DFT results

Calculations on gaseous CoH (name: cobalt monohydride) with binary-encounter-Bethe (BEB) theory on Hartree-Fock orbitals with an ωB97M-V threshold (remark: not checked against measurements; Hartree-Fock's electronic state may differ from DFT's) yield a total ionization cross section at an incident electron energy of 70 eV of 4.06 Å², a total ionization cross section at an incident electron energy of 100 eV of 3.87 Å², a total ionization cross section at an incident electron energy of 200 eV of 3.16 Å², a total ionization cross section at an incident electron energy of 500 eV of 2.03 Å² and a total ionization cross section at an incident electron energy of 1000 eV of 1.30 Å². Calculations on gaseous PH2(NH2) (name: aminophosphine) with binary-encounter-Bethe (BEB) theory on Hartree-Fock orbitals with an ωB97M-V threshold (remark: not checked against measurements) yield a total ionization cross section at an incident electron energy of 70 eV of 6.83 Å², a total ionization cross section at an incident electron energy of 100 eV of 6.51 Å², a total ionization cross section at an incident electron energy of 200 eV of 5.02 Å², a total ionization cross section at an incident electron energy of 500 eV of 2.88 Å² and a total ionization cross section at an incident electron energy of 1000 eV of 1.73 Å². With binary-encounter-Bethe (BEB) theory on Hartree-Fock orbitals with an ωB97M-V threshold, we obtain for gaseous WEtCl5 (name: pentachloro(ethyl)tungsten) (remark: not checked against measurements; Hartree-Fock's electronic state may differ from DFT's) a total ionization cross section at an incident electron energy of 70 eV of 24.1 Å², a total ionization cross section at an incident electron energy of 100 eV of 23.3 Å², a total ionization cross section at an incident electron energy of 200 eV of 18.4 Å², a total ionization cross section at an incident electron energy of 500 eV of 10.7 Å² and a total ionization cross section at an incident electron energy of 1000 eV of 6.44 Å². With binary-encounter-Bethe (BEB) theory on Hartree-Fock orbitals with an ωB97M-V threshold, we obtain for gaseous PCl2(OtBu) (name: (tert-butoxy)dichlorophosphine) (remark: not checked against measurements) a total ionization cross section at an incident electron energy of 70 eV of 20.1 Å², a total ionization cross section at an incident electron energy of 100 eV of 19.7 Å², a total ionization cross section at an incident electron energy of 200 eV of 15.7 Å², a total ionization cross section at an incident electron energy of 500 eV of 9.20 Å² and a total ionization cross section at an incident electron energy of 1000 eV of 5.57 Å². With binary-encounter-Bethe (BEB) theory on Hartree-Fock orbitals with an ωB97M-V threshold, we obtain for gaseous B(vinyl)3 (name: trivinylborane) (remark: not checked against measurements) a total ionization cross section at an incident electron energy of 70 eV of 16.2 Å², a total ionization cross section at an incident electron energy of 100 eV of 15.7 Å², a total ionization cross section at an incident electron energy of 200 eV of 12.3 Å², a total ionization cross section at an incident electron energy of 500 eV of 7.14 Å² and a total ionization cross section at an incident electron energy of 1000 eV of 4.31 Å². With binary-encounter-Bethe (BEB) theory on Hartree-Fock orbitals with an ωB97M-V threshold, we obtain for gaseous MeCpH (name: 1-methylcyclopentadiene) (remark: not checked against measurements) a total ionization cross section at an incident electron energy of 70 eV of 13.9 Å², a total ionization cross section at an incident electron energy of 100 eV of 13.5 Å², a total ionization cross section at an incident electron energy of 200 eV of 10.7 Å², a total ionization cross section at an incident electron energy of 500 eV of 6.23 Å² and a total ionization cross section at an incident electron energy of 1000 eV of 3.77 Å². With binary-encounter-Bethe (BEB) theory on Hartree-Fock orbitals with an ωB97M-V threshold, we obtain for gaseous Ir(SiH3)(CO) (name: carbonyl(silyl)iridium) (remark: not checked against measurements; Hartree-Fock's electronic state may differ from DFT's) a total ionization cross section at an incident electron energy of 70 eV of 13.6 Å², a total ionization cross section at an incident electron energy of 100 eV of 13.1 Å², a total ionization cross section at an incident electron energy of 200 eV of 10.4 Å², a total ionization cross section at an incident electron energy of 500 eV of 6.15 Å² and a total ionization cross section at an incident electron energy of 1000 eV of 3.74 Å². Calculations on gaseous MoOCl(OiPr) (name: chloro(isopropoxo)oxomolybdenum) with binary-encounter-Bethe (BEB) theory on Hartree-Fock orbitals with an ωB97M-V threshold (remark: not checked against measurements; Hartree-Fock's electronic state may differ from DFT's) yield a total ionization cross section at an incident electron energy of 70 eV of 16.9 Å², a total ionization cross section at an incident electron energy of 100 eV of 16.9 Å², a total ionization cross section at an incident electron energy of 200 eV of 13.9 Å², a total ionization cross section at an incident electron energy of 500 eV of 8.35 Å² and a total ionization cross section at an incident electron energy of 1000 eV of 5.12 Å². Calculations on gaseous AsMe2(SMe) (name: (methanethiolato)dimethylarsine) with binary-encounter-Bethe (BEB) theory on Hartree-Fock orbitals with an ωB97M-V threshold (remark: not checked against measurements) yield a total ionization cross section at an incident electron energy of 70 eV of 16.7 Å², a total ionization cross section at an incident electron energy of 100 eV of 15.8 Å², a total ionization cross section at an incident electron energy of 200 eV of 12.0 Å², a total ionization cross section at an incident electron energy of 500 eV of 6.82 Å² and a total ionization cross section at an incident electron energy of 1000 eV of 4.08 Å². With binary-encounter-Bethe (BEB) theory on Hartree-Fock orbitals with an ωB97M-V threshold, we obtain for gaseous YHEt2 (name: diethylhydridoyttrium) (remark: not checked against measurements; Hartree-Fock's electronic state may differ from DFT's) a total ionization cross section at an incident electron energy of 70 eV of 17.1 Å², a total ionization cross section at an incident electron energy of 100 eV of 16.3 Å², a total ionization cross section at an incident electron energy of 200 eV of 12.6 Å², a total ionization cross section at an incident electron energy of 500 eV of 7.26 Å² and a total ionization cross section at an incident electron energy of 1000 eV of 4.37 Å². Calculations on gaseous GeMe3(OPh) (name: trimethyl(phenoxy)germane) with binary-encounter-Bethe (BEB) theory on Hartree-Fock orbitals with an ωB97M-V threshold (remark: not checked against measurements) yield a total ionization cross section at an incident electron energy of 70 eV of 25.4 Å², a total ionization cross section at an incident electron energy of 100 eV of 24.8 Å², a total ionization cross section at an incident electron energy of 200 eV of 19.7 Å², a total ionization cross section at an incident electron energy of 500 eV of 11.5 Å² and a total ionization cross section at an incident electron energy of 1000 eV of 6.98 Å². Calculations on gaseous BCl2(acac) (name: (acetylacetonato)dichloroborane) with binary-encounter-Bethe (BEB) theory on Hartree-Fock orbitals with an ωB97M-V threshold (remark: not checked against measurements) yield a total ionization cross section at an incident electron energy of 70 eV of 20.6 Å², a total ionization cross section at an incident electron energy of 100 eV of 20.3 Å², a total ionization cross section at an incident electron energy of 200 eV of 16.4 Å², a total ionization cross section at an incident electron energy of 500 eV of 9.76 Å² and a total ionization cross section at an incident electron energy of 1000 eV of 5.95 Å². Calculations on gaseous TiCl3(NHtBu) (name: (tert-butylamido)trichlorotitanium) with binary-encounter-Bethe (BEB) theory on Hartree-Fock orbitals with an ωB97M-V threshold (remark: not checked against measurements; Hartree-Fock's electronic state may differ from DFT's) yield a total ionization cross section at an incident electron energy of 70 eV of 23.8 Å², a total ionization cross section at an incident electron energy of 100 eV of 23.3 Å², a total ionization cross section at an incident electron energy of 200 eV of 18.6 Å², a total ionization cross section at an incident electron energy of 500 eV of 10.9 Å² and a total ionization cross section at an incident electron energy of 1000 eV of 6.61 Å². Calculations on gaseous SbBr2(NH2) (name: amidodibromoantimony) with binary-encounter-Bethe (BEB) theory on Hartree-Fock orbitals with an ωB97M-V threshold (remark: not checked against measurements) yield a total ionization cross section at an incident electron energy of 70 eV of 14.3 Å², a total ionization cross section at an incident electron energy of 100 eV of 13.5 Å², a total ionization cross section at an incident electron energy of 200 eV of 10.1 Å², a total ionization cross section at an incident electron energy of 500 eV of 5.71 Å² and a total ionization cross section at an incident electron energy of 1000 eV of 3.40 Å². With binary-encounter-Bethe (BEB) theory on Hartree-Fock orbitals with an ωB97M-V threshold, we obtain for gaseous CCl2I2 (name: dichlorodiiodomethane) (remark: not checked against measurements) a total ionization cross section at an incident electron energy of 70 eV of 17.5 Å², a total ionization cross section at an incident electron energy of 100 eV of 16.4 Å², a total ionization cross section at an incident electron energy of 200 eV of 12.3 Å², a total ionization cross section at an incident electron energy of 500 eV of 6.91 Å² and a total ionization cross section at an incident electron energy of 1000 eV of 4.11 Å². Calculations on gaseous AgCl(CNMe) (name: chloro(methyl isocyanide)silver) with binary-encounter-Bethe (BEB) theory on Hartree-Fock orbitals with an ωB97M-V threshold (remark: not checked against measurements; Hartree-Fock's electronic state may differ from DFT's) yield a total ionization cross section at an incident electron energy of 70 eV of 14.4 Å², a total ionization cross section at an incident electron energy of 100 eV of 14.2 Å², a total ionization cross section at an incident electron energy of 200 eV of 11.5 Å², a total ionization cross section at an incident electron energy of 500 eV of 6.97 Å² and a total ionization cross section at an incident electron energy of 1000 eV of 4.28 Å². Calculations on gaseous TeH(NMe2) (name: (dimethylamido)hydridotellurium) with binary-encounter-Bethe (BEB) theory on Hartree-Fock orbitals with an ωB97M-V threshold (remark: not checked against measurements) yield a total ionization cross section at an incident electron energy of 70 eV of 13.0 Å², a total ionization cross section at an incident electron energy of 100 eV of 12.4 Å², a total ionization cross section at an incident electron energy of 200 eV of 9.51 Å², a total ionization cross section at an incident electron energy of 500 eV of 5.44 Å² and a total ionization cross section at an incident electron energy of 1000 eV of 3.26 Å². Calculations on gaseous NiHI (name: hydridoiodonickel) with binary-encounter-Bethe (BEB) theory on Hartree-Fock orbitals with an ωB97M-V threshold (remark: not checked against measurements; Hartree-Fock's electronic state may differ from DFT's) yield a total ionization cross section at an incident electron energy of 70 eV of 8.97 Å², a total ionization cross section at an incident electron energy of 100 eV of 8.34 Å², a total ionization cross section at an incident electron energy of 200 eV of 6.40 Å², a total ionization cross section at an incident electron energy of 500 eV of 3.81 Å² and a total ionization cross section at an incident electron energy of 1000 eV of 2.36 Å². With binary-encounter-Bethe (BEB) theory on Hartree-Fock orbitals with an ωB97M-V threshold, we obtain for gaseous H2Se (name: hydrogen selenide) (remark: not checked against measurements) a total ionization cross section at an incident electron energy of 70 eV of 5.07 Å², a total ionization cross section at an incident electron energy of 100 eV of 4.68 Å², a total ionization cross section at an incident electron energy of 200 eV of 3.43 Å², a total ionization cross section at an incident electron energy of 500 eV of 1.89 Å² and a total ionization cross section at an incident electron energy of 1000 eV of 1.11 Å². Calculations on gaseous InCl(NH2) (name: amidochloroindium) with binary-encounter-Bethe (BEB) theory on Hartree-Fock orbitals with an ωB97M-V threshold (remark: not checked against measurements) yield a total ionization cross section at an incident electron energy of 70 eV of 9.72 Å², a total ionization cross section at an incident electron energy of 100 eV of 9.47 Å², a total ionization cross section at an incident electron energy of 200 eV of 7.66 Å², a total ionization cross section at an incident electron energy of 500 eV of 4.63 Å² and a total ionization cross section at an incident electron energy of 1000 eV of 2.85 Å². With binary-encounter-Bethe (BEB) theory on Hartree-Fock orbitals with an ωB97M-V threshold, we obtain for gaseous WSCl3 (name: trichlorosulfidotungsten) (remark: not checked against measurements; Hartree-Fock's electronic state may differ from DFT's) a total ionization cross section at an incident electron energy of 70 eV of 16.2 Å², a total ionization cross section at an incident electron energy of 100 eV of 15.6 Å², a total ionization cross section at an incident electron energy of 200 eV of 12.2 Å², a total ionization cross section at an incident electron energy of 500 eV of 7.03 Å² and a total ionization cross section at an incident electron energy of 1000 eV of 4.23 Å². With binary-encounter-Bethe (BEB) theory on Hartree-Fock orbitals with an ωB97M-V threshold, we obtain for gaseous GaBr3(py) (name: tribromo(pyridine)gallium) (remark: not checked against measurements) a total ionization cross section at an incident electron energy of 70 eV of 25.4 Å², a total ionization cross section at an incident electron energy of 100 eV of 24.4 Å², a total ionization cross section at an incident electron energy of 200 eV of 19.1 Å², a total ionization cross section at an incident electron energy of 500 eV of 11.2 Å² and a total ionization cross section at an incident electron energy of 1000 eV of 6.84 Å². With binary-encounter-Bethe (BEB) theory on Hartree-Fock orbitals with an ωB97M-V threshold, we obtain for gaseous In(NH2)3 (name: triamidoindium) (remark: not checked against measurements) a total ionization cross section at an incident electron energy of 70 eV of 11.9 Å², a total ionization cross section at an incident electron energy of 100 eV of 11.8 Å², a total ionization cross section at an incident electron energy of 200 eV of 9.74 Å², a total ionization cross section at an incident electron energy of 500 eV of 5.96 Å² and a total ionization cross section at an incident electron energy of 1000 eV of 3.68 Å². Calculations on gaseous AuI (name: gold monoiodide) with binary-encounter-Bethe (BEB) theory on Hartree-Fock orbitals with an ωB97M-V threshold (remark: not checked against measurements; its ionization threshold is unsure; Hartree-Fock's electronic state may differ from DFT's) yield a total ionization cross section at an incident electron energy of 70 eV of 11.5 Å², a total ionization cross section at an incident electron energy of 100 eV of 10.8 Å², a total ionization cross section at an incident electron energy of 200 eV of 8.32 Å², a total ionization cross section at an incident electron energy of 500 eV of 4.83 Å² and a total ionization cross section at an incident electron energy of 1000 eV of 2.92 Å².